DFT-HSE06 gives CdHg2S3 (Cc) a mean electron mass of 0.09 electron masses.
DFT-HSE06 predicts that WMoSn (I4/mmm) (at p = 4.5 GPa) has a density of states within about 0.2 eV of the Fermi level of 0.216 states/eV per atom.